| Compound | Space group | Theory | Resistivity × MFP, worst axis [×10⁻¹⁶ Ω m²] |
|---|---|---|---|
| AuGeY₂ | P2₁/m, No. 11 | r²SCAN | 42.6 |